Calculated properties

* CaMn2NP (Cmcm, No. 63): DFT (r2SCAN) total magnetic moment per atom 1.07 μB per atom
* Co4Cu, slab model of the (110) surface, thickness ≈ 12 Å, indexed as {210} in the underlying cubic cell, Pt substituted for the outermost Co: hybrid DFT (HSE06) total magnetic moment per atom 1.36 μB per atom
* KOsF6 (R-3m, No. 166): DFT (r2SCAN) total magnetic moment per atom 0.38 μB per atom
* Cr4AuGaC2 (P-6m2, No. 187), (11-20) face, t_film = 7.1 Å: DFT (r2SCAN) (remark: doubtful) total magnetic moment per atom 0.89 μB per atom
* Cs2TlMnCl6, slab model of the (110) surface, slab thickness of about 8 Å, indexed in the ordered cell, Cl atoms nearest the surface replaced with I: DFT (LDA) (remark: doubtful: the smearing may have much effect on the result) total magnetic moment per atom 0.40 μB per atom
* Pt8Ni (I4/mmm, No. 139), (001) face, t_film = 3.9 Å: DFT (PBEsol) total magnetic moment per atom 0.22 μB per atom
* Fe3Pt2 (I4/mmm, No. 139), (001) face, t_film = 9.2 Å: WC total magnetic moment per atom 2.02 μB per atom
* V2Ti2O7 (C2/m, No. 12): r2SCAN+D3(BJ)-ATM total magnetic moment per atom 0.36 μB per atom
* Cs2KCrBr6 (Fm-3m, No. 225), (110) face, t_film = 11.8 Å: DFT (PBEsol) total magnetic moment per atom 0.30 μB per atom
* VCr7C4O4 (Cm): DFT (PBEsol) (remark: doubtful: the cells may be in different spin or electronic states, so their differences needn't come from the stated change) total magnetic moment per atom 0.07 μB per atom
* Fe3PbGe2 (P6/mmm, No. 191): DFT (PBEsol) total magnetic moment per atom 0.59 μB per atom
* VPd3, slab model of the (111) surface, ~11 Å thick, outermost Pd replaced by Zn: hybrid DFT (HSE06) total magnetic moment per atom 0.74 μB per atom
* LaCo2 (P6/mmm, No. 191), (11-20) face, t_film = 7.8 Å: DFT (PBEsol) total magnetic moment per atom 0.64 μB per atom
* MnS2O6F2 (P-3), sheet, 2 layers: HSE06+D3(BJ) total magnetic moment per atom 0.45 μB per atom
* Sr2Mn4SiGe3 (Amm2, No. 38): optB86b-vdW (remark: doubtful: the result may owe much to the strain of another method's geometry) total magnetic moment per atom 1.26 μB per atom
* MnGe2 (I4/mcm, No. 140): DFT (r2SCAN) total magnetic moment per atom 0.72 μB per atom